LDA run on Cs2SeF4Cl2 in I4/m, (101) surface, 11.6 Å film finished: calculated VBM–CBM gap = 3.12 eV
PBEsol run on Pd6AgZn2 in Fmmm finished: V/N = 14.4 Å³ per atom
MACE-MPA-0 (machine-learned potential) run on Mg-Cr-Pd compound MgCrPd6 in Pmmm, substitutional vanadium on the chromium site, sublattice concentration 1/4 finished: energy of substitution = -0.90 eV
r2SCAN run on Pd-Au-In compound Pd2Au16In9 in I4mm, two solute atoms near each other finished: lattice parameter a = 11.00 Å, unit cell dimension c = 8.477 Å, closest separation of the Pd atom pair = 2.941 Å
PBEsol run on Mg-Y-Ag compound Mg4Y5Ag in P4/mmm, neutral yttrium monovacancy (site 2 of 3), 40-atom cell, μi = μi(pure element) finished: ΔEf = 1.67 eV
vdW-DF3-opt2 run on Zr-Cu-Zn compound Zr2Cu2Zn in P4/mbm, substitutional mercury on the zinc site, sublattice concentration 1/6 (remark: doubtful: it includes the strain energy of another functional's geometry) finished: energy of substitution = -0.18 eV
sX-LDA run on Rb2PdF6 in Fm-3m finished: calculated smallest direct gap = 5.263 eV
r2SCAN run on Mg-Sn compound Mg5Sn2 in Ibam, (010) facet, thickness t = 14.1 Å finished: average nearest-neighbour interatomic distance = 2.945 Å, distance between the top and bottom atomic planes of the slab = 13.41 Å, minimum nearest-neighbour distance = 2.912 Å